With transition-state theory with Eckart tunneling on PBE0-D3(BJ)//ωB97X-D3(BJ), we obtain for the gas-phase ligand exchange Hf(N(CH3)2)3Cp + AlH3 → HfH(N(CH3)2)3 + AlH2Cp (remark: not checked against measurements; in ωB97M-V at 300 °C it's limited by the products' separation, so only an upper bound; overstated, as the saddle lies below the reactants; the pair may be trapped as a complex) a log10 k at 100 °C (high-pressure limit, k in cm³ molecule⁻¹ s⁻¹) of -18.5, a log10 k at 200 °C (high-pressure limit, k in cm³ molecule⁻¹ s⁻¹) of -16.1, a log10 k at 300 °C (high-pressure limit, k in cm³ molecule⁻¹ s⁻¹) of -14.6 and a log10 k at 400 °C (high-pressure limit, k in cm³ molecule⁻¹ s⁻¹) of -13.6. Calculations on the exchange reaction AlH(CH3)2(g) + SiH4(g) → AlH2(CH3)(g) + SiH3CH3(g) with transition-state theory with Eckart tunneling on ωB97M-V//ωB97X-D3(BJ) (remark: not checked against measurements) yield a log10 k at 100 °C (high-pressure limit, k in cm³ molecule⁻¹ s⁻¹) of -27.5, a log10 k at 200 °C (high-pressure limit, k in cm³ molecule⁻¹ s⁻¹) of -24.6, a log10 k at 300 °C (high-pressure limit, k in cm³ molecule⁻¹ s⁻¹) of -22.7 and a log10 k at 400 °C (high-pressure limit, k in cm³ molecule⁻¹ s⁻¹) of -21.3. With transition-state theory with Eckart tunneling on PW6B95-D3(BJ)//ωB97X-D3(BJ), we obtain for the gas-phase reaction Hf(CH3)2Cp2 + SiH3OSiOSiH3 → Hf(Si(CH3)(OSiH3)2)(CH3)Cp2 (second reactant: a molecular model of a twofold Si, which is a silylene; surface modeled: silica) (remark: not checked against measurements; overstated, as the saddle lies below the reactants) a log10 k at 100 °C (high-pressure limit, k in cm³ molecule⁻¹ s⁻¹) of -13.0, a log10 k at 200 °C (high-pressure limit, k in cm³ molecule⁻¹ s⁻¹) of -13.7, a log10 k at 300 °C (high-pressure limit, k in cm³ molecule⁻¹ s⁻¹) of -14.2 and a log10 k at 400 °C (high-pressure limit, k in cm³ molecule⁻¹ s⁻¹) of -14.5. With transition-state theory with Eckart tunneling on CCSD(T)//ωB97X-D3(BJ), we obtain for the gas-phase abstraction pathway from GeH4 + NH2 to GeH3 + NH3 (remark: this method's rates of abstraction were about tenfold off measurements; its basis overbinds saddles with such heavy atoms, so the barrier is probably too low) a log10 k at 100 °C (high-pressure limit, k in cm³ molecule⁻¹ s⁻¹) of -13.7, a log10 k at 200 °C (high-pressure limit, k in cm³ molecule⁻¹ s⁻¹) of -13.1, a log10 k at 300 °C (high-pressure limit, k in cm³ molecule⁻¹ s⁻¹) of -12.7 and a log10 k at 400 °C (high-pressure limit, k in cm³ molecule⁻¹ s⁻¹) of -12.4. Calculations on the gas-phase ligand exchange Cu(dmap)2 + Zn(C2H5)2 → Cu(C2H5)(dmap) + Zn(C2H5)(dmap) (dmap: 1-dimethylamino-2-propoxide) with transition-state theory with Eckart tunneling on PBE0-D3(BJ)//ωB97X-D3(BJ) (remark: not checked against measurements; overstated, as the saddle lies below the reactants) yield a log10 k at 100 °C (high-pressure limit, k in cm³ molecule⁻¹ s⁻¹) of -15.0, a log10 k at 200 °C (high-pressure limit, k in cm³ molecule⁻¹ s⁻¹) of -15.0, a log10 k at 300 °C (high-pressure limit, k in cm³ molecule⁻¹ s⁻¹) of -15.2 and a log10 k at 400 °C (high-pressure limit, k in cm³ molecule⁻¹ s⁻¹) of -15.4. Calculations on the gas-phase protolysis SiH2I2 + (CH3)2NNH2 → SiH2INHN(CH3)2 + HI with transition-state theory with Eckart tunneling on PW6B95-D3(BJ)//ωB97X-D3(BJ) (remark: the same calculation in ωB97M-V missed its lab check on rates) yield a log10 k at 100 °C (high-pressure limit, k in cm³ molecule⁻¹ s⁻¹) of -17.3, a log10 k at 200 °C (high-pressure limit, k in cm³ molecule⁻¹ s⁻¹) of -16.9, a log10 k at 300 °C (high-pressure limit, k in cm³ molecule⁻¹ s⁻¹) of -16.6 and a log10 k at 400 °C (high-pressure limit, k in cm³ molecule⁻¹ s⁻¹) of -16.3. Calculations on the gas-phase proton-transfer reaction TiF4 + PH3 → Ti(PH2)F3 + HF with transition-state theory with Eckart tunneling on PBE0-D3(BJ)//ωB97X-D3(BJ) (remark: the same calculation in ωB97M-V missed its lab check on rates) yield a log10 k at 100 °C (high-pressure limit, k in cm³ molecule⁻¹ s⁻¹) of -33.9, a log10 k at 200 °C (high-pressure limit, k in cm³ molecule⁻¹ s⁻¹) of -29.4, a log10 k at 300 °C (high-pressure limit, k in cm³ molecule⁻¹ s⁻¹) of -26.5 and a log10 k at 400 °C (high-pressure limit, k in cm³ molecule⁻¹ s⁻¹) of -24.4. With transition-state theory with Eckart tunneling on PBE0-D3(BJ)//ωB97X-D3(BJ), we obtain for the gas-phase proton-transfer reaction SiHCl2OH + H2O → SiHCl(OH)2 + HCl (remark: the same calculation in ωB97M-V missed its lab check on rates; part of the path wasn't followed, so the barrier may be higher) a log10 k at 100 °C (high-pressure limit, k in cm³ molecule⁻¹ s⁻¹) of -21.5, a log10 k at 200 °C (high-pressure limit, k in cm³ molecule⁻¹ s⁻¹) of -19.9, a log10 k at 300 °C (high-pressure limit, k in cm³ molecule⁻¹ s⁻¹) of -18.9 and a log10 k at 400 °C (high-pressure limit, k in cm³ molecule⁻¹ s⁻¹) of -18.1.